MgCd7Te8 (F-43m) by r2SCAN+rVV10 => heat of formation -0.58 eV/atom
CdSnAsP (#24), V_Cd by DFT-HSE06 => (+/0) donor level above the valence band 0.36 eV, (+/0) donor level below the conduction band 0.38 eV, (0/2−) transition level above the valence band 0.37 eV, (0/2−) transition level below the conduction band 0.38 eV
CdPtGeO₅ (#15), Hᵢ by r2SCAN with HSE06 band edges => zero-phonon line (ZPL) for hole capture at q = 0 1.68 eV, relaxation energy for hole capture in charge state 0 0.75 eV, average phonon energy for hole capture in charge state 0 60 meV, ΔE_b (classical, nonradiative hole capture, q = 0) 0.29 eV, E_em (radiative h⁺ capture, initial charge 0) 0.93 eV, PL band width W(300 K) for hole capture by the 0 state 0.55 eV
Na2TiCl4 (Pbam), (010) surface, ending in Cl over Na, from the bulk band edges by DFT-HSE06 => CBM depth below vacuum 1.56 eV